DFT results

1. Rh₂PbAs in Pmc2₁: r2SCAN+SOC (remark: doubtful: it includes the strain energy of another functional's geometry) E_f -0.30 eV/atom
2. Mg₃Y₂Co₂ in C2/m: DFT-PBEsol unit-cell parameter a 10.00 Å, length of lattice vector b 4.106 Å, c 6.913 Å, calculated density 4.363 g/cm3, average nearest-neighbor distance 2.599 Å, conventional-cell β 98.78 degrees